{"formula": "Bi2Zr3HfAs2", "sg": "P3m1", "xc": "r2SCAN", "avg. Bader charge (Hf) [e]": 1.57, "avg. Bader charge (Zr) [e]": 1.51, "avg. Bader charge (Bi) [e]": -1.22, "avg. Bader charge (As) [e]": -1.83}
{"formula": "Nb2GaF11", "sg": "Ibam", "xc": "r2SCAN", "avg. Bader charge (Ga) [e]": 1.01, "avg. Bader charge (Nb) [e]": 3.14, "avg. Bader charge (F) [e]": -0.66}
{"formula": "SnTi3B", "sg": "P63/mmc", "xc": "r2SCAN", "avg. Bader charge (Ti) [e]": 1.13, "avg. Bader charge (Sn) [e]": -1.57, "avg. Bader charge (B) [e]": -1.84}
{"formula": "In2KRb3I6", "sg": "C2/m", "xc": "r2SCAN+rVV10", "avg. Bader charge (Rb) [e]": 0.82, "avg. Bader charge (K) [e]": 0.83, "avg. Bader charge (In) [e]": 0.64, "avg. Bader charge (I) [e]": -0.76}
{"formula": "Sc5Hf5Si6", "sg": "Amm2", "xc": "r2SCAN", "avg. Bader charge (Sc) [e]": 1.42, "avg. Bader charge (Hf) [e]": 0.99, "avg. Bader charge (Si) [e]": -2.01}
{"formula": "Zn2HgBr6", "sg": "C2/c", "xc": "r2SCAN+rVV10", "avg. Bader charge (Hg) [e]": 0.74, "avg. Bader charge (Zn) [e]": 1.02, "avg. Bader charge (Br) [e]": -0.46}
{"formula": "MgRhAsO6", "sg": "P-31c", "xc": "r2SCAN", "avg. Bader charge (Mg) [e]": 1.78, "avg. Bader charge (Rh) [e]": 1.79, "avg. Bader charge (As) [e]": 2.86, "avg. Bader charge (O) [e]": -1.07}
{"formula": "SnAl4Ag3Ca2", "sg": "P-4m2", "xc": "r2SCAN", "avg. Bader charge (Ca) [e]": 1.41, "avg. Bader charge (Ag) [e]": -1.74, "avg. Bader charge (Al) [e]": 0.89, "avg. Bader charge (Sn) [e]": -1.14}
{"formula": "Rh6Sr3As5", "sg": "Pmmn", "xc": "r2SCAN", "avg. Bader charge (Sr) [e]": 1.37, "avg. Bader charge (Rh) [e]": -0.38, "avg. Bader charge (As) [e]": -0.37}
{"formula": "C20H28Br2N8", "sg": "P-1", "xc": "r2SCAN+rVV10", "avg. Bader charge (C) [e]": 0.14, "avg. Bader charge (H) [e]": 0.04, "avg. Bader charge (N) [e]": -0.43, "avg. Bader charge (Br) [e]": -0.19}
{"formula": "Mo2VTi", "sg": "F-43m", "xc": "r2SCAN", "avg. Bader charge (Ti) [e]": 1.10, "avg. Bader charge (V) [e]": 0.45, "avg. Bader charge (Mo) [e]": -0.78}
{"formula": "Ba2(C3O3N3)(OCN)", "sg": "P-1", "xc": "r2SCAN", "avg. Bader charge (Ba) [e]": 1.68, "avg. Bader charge (C) [e]": 1.86, "avg. Bader charge (O) [e]": -1.33, "avg. Bader charge (N) [e]": -1.38}